[rev-vdW-DF2] HfMo3Se2Te6 [P3m1, no. 156], uniaxial strain ε = +2.4% along [0001]: density of states within about 0.4 eV of the Fermi level = 0.291 states/eV per atom
[Stillinger-Weber (force field)] ordered CdS0.75Se0.25 [P3m1, no. 156]: volume = 25.5 Å³ per atom